DFT results

1. Ca3CuAu (space group C2/m): r2SCAN interband ε2 (3 eV) 2.9, interband ε2 (5 eV) 4.1
2. Rb3Bi2PaO9 (space group P-3m1): r2SCAN distance to the next valence band 0.00 eV
3. cesium ferrate (Cs2FeO4) (space group Pnma): r²SCAN+U elastic constant (C44) 12.5 GPa, elastic constant (C55) 13.1 GPa, elastic constant (C66) 12.7 GPa
4. NbRuRhSn (space group I-4m2): r2SCAN mean Bader charge (Nb) 1.28 e, mean Bader charge (Ru) -0.78 e, mean Bader charge (Rh) -0.84 e, mean Bader charge (Sn) 0.34 e
5. δ-tungsten carbide: r2SCAN shear modulus 297 GPa, Young's modulus 715 GPa, Poisson ratio 0.21, density 15.6 g/cm³, hydrostatic bulk modulus 403 GPa, universal anisotropy index 0.15; vs experiment: shear modulus = 270 GPa (ceramic, typical value), Young's modulus = 703 GPa (298 K), Poisson's ratio = 0.21 (ceramic, typical value), density = 15.7 g/cm³ (pore-free), bulk modulus = 439 GPa (hexagonal)
6. YAu3Zn9 (space group C2/m): r2SCAN mean Bader basin volume (Y) 16.4 Å³, mean Bader basin volume (Au) 21.4 Å³, mean Bader basin volume (Zn) 14.6 Å³
7. FeNi8 (space group I4/mmm): r2SCAN nearest neighbours (Fe–Ni) 2.46 Å, nearest neighbours (Ni–Ni) 2.46 Å
8. Bi2MgHfO6 (space group P21/c): r2SCAN formation energy -2.3 eV/atom
9. BaSc4Al5 (space group P4/mmm): r2SCAN states at the Fermi level 0.54 per eV per atom
10. Sc2ZrNbN4 (space group P2/m): r2SCAN reflectance (450 nm) 21 %, reflectance (550 nm) 64 %, reflectance (633 nm) 75 %, reflectance (650 nm) 76 %
11. CaPtZn2Si (space group Imm2): r2SCAN bulk modulus 93 GPa
12. C17H8Fe2O5 (space group P-1): r²SCAN+rVV10 electron density of states mass 11 m_e, effective density of conduction states at 300 K 9.2e+20 per cm³, distance to the next conduction band 0.00 eV, hole mass 15 m_e, hole density of states mass 9.5 m_e, effective density of valence states at 300 K 7.4e+20 per cm³
13. HfZr2Ni2Pd2As4 (space group Pm): r2SCAN mean Bader charge (Hf) 1.76 e, mean Bader charge (Zr) 1.63 e, mean Bader charge (Ni) -0.21 e, mean Bader charge (Pd) -0.48 e, mean Bader charge (As) -0.91 e
14. Rb2CuMnSe4 (space group Fddd): r²SCAN+rVV10 Curie temperature 45 K, mean field temperature 79 K, Curie Weiss temperature 79 K, magnon bandwidth 36 meV, spin wave stiffness 86 meV Å², exchange stiffness 0.31 pJ/m
15. Ta2CuZn3 (space group P63/mmc): r2SCAN nearest neighbours (Zn–Zn) 2.44 Å, nearest neighbours (Cu–Zn) 2.47 Å, nearest neighbours (Ta–Zn) 2.88 Å
16. Ti2Pt4Cu3 (space group C2/m): r2SCAN wavelength (dip in reflectance) 490 nm, reflectance (dip in reflectance) 53 %